[r2SCAN] InB5N4As2 (Cm), neutral B vacancy (site 2 of 5), 36-atom cell (remark: doubtful: the result may have an error that comes from the set-up or the analysis): mean radial displacement of the defect's first coordination shell (positive outward) = 0.489 angstrom
[r2SCAN] Sr2Pd4Ga3Al (P-4m2), neutral Sr vacancy, 40-atom cell: mean radial displacement of the defect's first coordination shell (positive outward) = -0.033 angstrom, largest host-atom relaxation distance = 0.135 angstrom
[r2SCAN] Ti4MoCu3 (P4/mmm), Cu_Mo⁰, 32-atom cell: mean radial displacement of the defect's first coordination shell (positive outward) = 0.019 angstrom, largest host-atom relaxation distance = 0.102 angstrom
[r2SCAN+D3(BJ)] Hf2PtS4Se2 (P3m1), Se_S⁰ (site 1 of 4), 36-atom cell: mean radial displacement of the defect's first coordination shell (positive outward) = 0.028 angstrom, largest host-atom relaxation distance = 0.032 angstrom
[r2SCAN] MgPd3In3 (R-3m), neutral Mg-on-In antisite, 28-atom cell: mean radial displacement of the defect's first coordination shell (positive outward) = -0.005 angstrom, largest host-atom relaxation distance = 0.059 angstrom
[r2SCAN] Sr3Fe2O4Cl2 (I4/mmm), V_Sr⁰ (8-fold site), 33-atom cell: mean radial displacement of the defect's first coordination shell (positive outward) = 0.047 angstrom, largest host-atom relaxation distance = 0.218 angstrom
[r2SCAN] AgCu2BiF8 (I-4), V_Cu⁰ (site 1 of 2), 24-atom cell: mean radial displacement of the defect's first coordination shell (positive outward) = 0.376 angstrom, largest host-atom relaxation distance = 0.422 angstrom
[r2SCAN] Si5C7 (Pmm2), Si_C⁰ (site 6 of 7), 48-atom cell: mean radial displacement of the defect's first coordination shell (positive outward) = 0.213 angstrom, largest host-atom relaxation distance = 0.247 angstrom
[r2SCAN] PtPd4InGe (P4/mmm), Pd_Ge⁰, 28-atom cell: mean radial displacement of the defect's first coordination shell (positive outward) = 0.084 angstrom, largest host-atom relaxation distance = 0.086 angstrom
[r2SCAN] ordered Sc0.25In0.5Al0.25N (R-3m), V_N⁰ (next to 3 In and 3 Sc), 32-atom cell: mean radial displacement of the defect's first coordination shell (positive outward) = -0.003 angstrom, largest host-atom relaxation distance = 0.057 angstrom
[r2SCAN] Nb3Co (Pm-3n), Nb_Co⁰, 32-atom cell: mean radial displacement of the defect's first coordination shell (positive outward) = 0.045 angstrom, largest host-atom relaxation distance = 0.045 angstrom
[r2SCAN] ordered In0.6Ga0.4Te (C2/m), Te_Ga⁰, 30-atom cell: mean radial displacement of the defect's first coordination shell (positive outward) = 0.129 angstrom, largest host-atom relaxation distance = 0.230 angstrom